monoclinic HfO2 in P21/c, Sc on Hf's site next to interstitial H, charge 0, C1 symmetry, local vibrational mode: the 2nd highest of 3, a bend or wag of H across its bond to O
functional: HSE06 at r2SCAN's lattice
harmonic wavenumber: 1003 cm-1

alpha-quartz SiO₂ in P3₂21, #154, B_Si–C_Si complex, charge 0, C1 symmetry, local vibrational mode: the 3rd highest of 6
functional: PBEsol at r2SCAN's lattice
remark: its lab check passed, but had no case like this
harmonic wavenumber: 1330 cm-1

NH₂/NH-terminated β-Si₃N₄(0001) (6.0 NH₂ nm⁻², 6.0 NH nm⁻²), band of the Hf-O stretch of O bonded to C and Hf (mixed with the torsion of NH2 bonded to Si; one mode per cell) at the reacting site after the step N-H* + Hf(MeCp)2Me(OMe) → N-Hf(MeCp)2(OMe)* + CH4, 1.5 nm² cell
functional: rev-vdW-DF2
remark: such values missed their lab check in r2SCAN+rVV10; the product may have lower forms; less sure, as it couples to atoms that were held
harmonic wavenumber: 441 cm-1

hydroxylated α-Al₂O₃(0001) surface with 15.3 bridging OH groups per nm², band of the torsion of CH3 bonded to Si (3 modes per cell) at the reacting site after the step O-H* + SiMe2(NMe2)2 → O-SiMe2(NMe2)* + HNMe2, 1.4 nm² cell
functional: r2SCAN+rVV10
remark: such values missed their lab check in r2SCAN+rVV10; the product may have lower forms; less sure, as it couples to atoms that were held
harmonic wavenumber (intensity-weighted mean): 346 cm-1
harmonic wavenumber with D in place of H: 276 cm-1

Si(100)-(2×1) surface made up of H–Si–Si–OH dimers with all OH groups on one side of the row, band of the bend of SiH bonded to three Si (4 modes per cell) at the reacting site before the step O-H* + MoO2Cl2 → O-MoO2Cl* + HCl, 1.2 nm² cell
functional: rev-vdW-DF2
harmonic wavenumber (intensity-weighted mean): 587 cm-1

AlN(10-10) slab with a single H adsorbed on every top-layer N and a single NH₂ on every top-layer Al, band of the rock of NH2 bonded to Al (2 modes per cell) at the reacting site before the step N-H* + SiMe3(NMe2) → N-SiMe3* + HNMe2, 0.9 nm² cell
functional: rev-vdW-DF2
remark: less sure, as it couples to atoms that were held
harmonic wavenumber (intensity-weighted mean): 729 cm-1

Ge(100)-(2×1) surface made up of H–Ge–Ge–OH dimers with all OH groups on one side of the row, band of the Ge-O stretch of OH bonded to Ge (one mode per cell) at the reacting site after the step O-H* + Hf(NEtMe)4 → O-Hf(NEtMe)3* + HNEtMe, 1.3 nm² cell
functional: PBEsol
remark: the product may have lower forms
harmonic wavenumber: 656 cm-1

β-Ga₂O₃ in C2/m, #12, N_O–V_Ga complex, charge +3, at a 4-fold site of Ga and a 3-fold site of O, C1 but nearly Cs symmetry, local vibrational mode: the highest of 3
functional: RPBE at r2SCAN's lattice
remark: its lab check passed, but had no case like this; the defect's name may not fit its relaxed structure
harmonic wavenumber: 1004 cm-1